Compound  Case  Theory  Remark  avg. absolute ²H QCC (C_Q, 28 sites) [MHz]  Minimum magnitude of the ²H quadrupolar coupling constant C_Q over 28 sites [MHz]  max abs(C_Q) for ²H over 28 sites [MHz]  ²H NQCC (C_Q) magnitude scatter (1σ, N = 28 sites) [MHz]  ²H NQCC magnitude abs(C_Q), averaged over the 3 sites where it is bonded to 2 Ga [MHz]  ²H NQCC magnitude abs(C_Q), averaged over the 5 sites where it is bonded to 2 In [MHz]
amorphous In-Ga-Zn oxide (In:Ga:Zn = 2:1:2)  H on metal at interstitial H (charge -1)  LAK on r2SCAN geometries  such values missed their lab check, which had only other elements; a learned potential made the glass; some sites aren't minima in HSE06; some sites include a lasting rearrangement of the glass; most sites probably have a lower form  0.059  0.037  0.087  0.015  0.071  0.048